First-principles data

## Hf2NiC in Cmcm, (110) surface, film 16.4 angstroms in thickness
PBEsol results
surface formation energy: 2.75 J/m²

## Pb2Sn2S3Se in P4mm, (110) surface, 14.7 Å film
HSE06 results
surface formation energy: 0.13 J/m²

## Au5Ag in Cmmm, (100) surface, film 12.4 angstroms in thickness
PBEsol+D3(BJ) results
remark: doubtful: it includes the strain energy of another functional's geometry
surface formation energy: 2.13 J/m²

## La4GeP2 in Cmcm, (110) surface, film 8.1 angstroms in thickness
r2SCAN+SOC results
remark: doubtful: it includes the strain energy of another functional's geometry
surface formation energy: 1.04 J/m²

## Sc4GeTe4 in C2/m, (110) surface, 15.1 Å film
LDA results
remark: doubtful: it includes the strain energy of another functional's geometry
surface formation energy: 1.14 J/m²

## NbCo3 in Pmmn, (001) surface, film 9.0 angstroms in thickness
MACE-MPA-0 (machine-learned potential) results
surface formation energy: 2.34 J/m²

## AgSbSe3 in C2/m, (100) surface, film 6.8 angstroms in thickness
r2SCAN results
surface formation energy: 0.15 J/m²

## ScMoO4F in C2/m, (110) surface, 10.5 Å film
MS0 results
remark: doubtful: it includes the strain energy of another functional's geometry
surface formation energy: 0.64 J/m²

## NiAgCu2In2 in P3m1, (11-20) surface, 8.8 Å film
optPBE-vdW results
remark: doubtful: it includes the strain energy of another functional's geometry
surface formation energy: 0.82 J/m²

## Mg3BN3 in P4/mmm, (110) surface, film 4.4 angstroms in thickness
LDA results
remark: doubtful: it includes the strain energy of another functional's geometry
surface formation energy: 0.96 J/m²

## stishovite (SiO2) in P42/mnm, (101) surface, 9.0 Å film
non-SCC DFTB (tight binding) results
surface formation energy: 1.93 J/m²
experiment: SiO2 (amorphous): mean surface energy = 0.259 J/m² (296 K, surface enthalpy, dried precipitated silica gel, heat of solution calorimetry)

## HfNb5C4 in C2/m, (100) surface, film 19.9 angstroms in thickness
r2SCAN results
surface formation energy: 2.26 J/m²

## BiCoO3 in Pnma, (100) surface, film 10.9 angstroms in thickness
r2SCAN results
surface formation energy: 1.05 J/m²

## IrIn3 in Cmcm, (010) surface, film 9.6 angstroms in thickness
HSE06 results
remark: doubtful: it includes the strain energy of another functional's geometry
surface formation energy: 0.87 J/m²

## TaPt8 in I4/mmm, (110) surface, film 11.8 angstroms in thickness
HSE06 results
remark: doubtful: it includes the strain energy of another functional's geometry
surface formation energy: 1.85 J/m²

## K2LiInAs2 in Cmce, (110) surface, film 14.8 angstroms in thickness
HSE06 results
surface formation energy: 0.48 J/m²